Computed values

reaction C2H2* → 2 CH* on Si-terminated ZrSi2(021) (axes c < a < b) by RPBE//rev-vdW-DF2 -> Ea from the adsorbed reactant 1.31 eV, Ea,app (from the gas-phase reactant) -0.59 eV
CoSi (cobalt monosilicide) in P2_13, #198, B_i migration, under 1 bar each of B2H6 and H2, as if the solution stayed dilute and no compound formed by r2SCAN+rVV10 + harmonic transition-state theory on rescaled r2SCAN geometries and vibrations (remark: not checked against measurements) -> log₁₀[Φ/(atoms m⁻¹ s⁻¹)] at 100 °C -32.6, log₁₀[Φ/(atoms m⁻¹ s⁻¹)] at 400 °C -5.7, log₁₀[Φ/(atoms m⁻¹ s⁻¹)] at 800 °C 7.0